Simulation summary

Within rigid-ion Morse (force field), MgZnO2 (magnesium zinc oxide) (R-3m, No. 166) (uniaxial strain ε = +1.5% along [11-20]) is found to have an energy relative to the unstrained cell of 1.705 meV/atom and a uniaxial stress, positive in tension of 3.876 GPa.
WV5N6 (tungsten vanadium nitride) (C2/m, No. 12) was studied in DFT-PBE, where its density equals 8.053 g/cm³, its mean distance to the nearest neighbour equals 2.060 Å, its lattice constant a equals 11.81 Å, its lattice constant b equals 2.773 Å, its lattice constant c equals 7.222 Å and its β of the conventional cell equals 114.3 °.
Within DFT-PBE, rock-salt CaSe (Fm-3m) (+0.75% uniaxial strain along [110]) is found to have a calculated band gap of 2.1 eV. Measurements on unstrained CaSe (NaCl type, Fm-3m) find a band gap of 3.85 eV (single crystal, 2 K, indirect, X conduction band to Gamma valence band).
TiWN2 (R-3m) (at 3 GPa) was studied in DFT-PBE, where its change in volume equals -0.923 %.